Hg6S2TeSe3 in P1 by DFT-HSE06 => average volume per atom 29 Å³ per atom
MgYAu2 in Fm-3m by DFT-r2SCAN => average volume per atom 20 Å³ per atom